We ran GGA-PBE on Co2AgPd [P2/m, no. 10] (FM) and found that its DOS within ~0.4 eV of E_F is 1.169 states/eV per atom, its near-E_F spin polarization is -74.65 % and its maximum site-projected spin moment is 1.904 μB. When Hf2ZrNbO8 [Pmm2] (+2% biaxial strain in the (001) plane) is calculated with revPBE (remark: doubtful: the average over energy may be far from the value at the Fermi level itself, and can even change the other way), the DOS within ~0.4 eV of E_F is 0.250 states/eV per atom. We ran r²SCAN on NbW3O8 [Cmmm, no. 65] and found that its DOS within ~0.4 eV of E_F is 0.311 states/eV per atom. We ran r²SCAN on Hf2VN3 [P-3m1, no. 164] ((11-20) biaxial strain, ε = +1.2%) and found that its DOS within ~0.4 eV of E_F is 0.437 states/eV per atom, its strain-induced change in total energy is 3.219 meV atom⁻¹ and its half-trace of the in-plane stress tensor (compression negative) is 4.098 GPa.